| compound | symmetry | functional | remark | FrLiHgSe2–FrLiHgTe2 mixing energy (I-4m2 endmembers as reference) [meV atom⁻¹] |
|---|---|---|---|---|
| ordered FrLiHgTe1.5Se0.5 | C2, No. 5 | r2SCAN+D3(BJ) | doubtful: it includes the strain energy of another functional's geometry | 6.532 |
| ordered FrLiHgTe0.5Se1.5 | C2, No. 5 | r2SCAN+D3(BJ) | doubtful: it includes the strain energy of another functional's geometry | 7.272 |